{"formula": "monoclinic HfNb₅N₆", "sg": "C2/m", "xc": "DFT (r2SCAN)", "shortest N–neighbor distance in the first coordination shell [angstrom]": 2.147, "longest N–X distance (X = first-shell neighbor) [angstrom]": 2.376}
{"formula": "Y6ScGaN8", "sg": "P2/m", "xc": "DFT-PBEsol", "shortest N–neighbor distance in the first coordination shell [angstrom]": 2.244, "longest N–X distance (X = first-shell neighbor) [angstrom]": 2.439}
{"formula": "monoclinic HfZr₂CN₂", "sg": "C2", "xc": "DFT-PBE", "shortest N–neighbor distance in the first coordination shell [angstrom]": 2.275, "longest N–X distance (X = first-shell neighbor) [angstrom]": 2.362}
{"formula": "monoclinic Hf₂NbVN₄", "sg": "C2/m", "xc": "DFT-PBEsol", "shortest N–neighbor distance in the first coordination shell [angstrom]": 2.153, "longest N–X distance (X = first-shell neighbor) [angstrom]": 2.244}